Simulation summary

| Crystal | Theory | log10 of the backward rate constant in site⁻¹ s⁻¹ at 300 °C and unit coverages |
|---|---|---|
| reaction TaCp(CO)* → Ta(Cp)* + CO* on Si-terminated TaSi2(10-12) | harmonic transition-state theory on RPBE//rev-vdW-DF2 | 4.7 |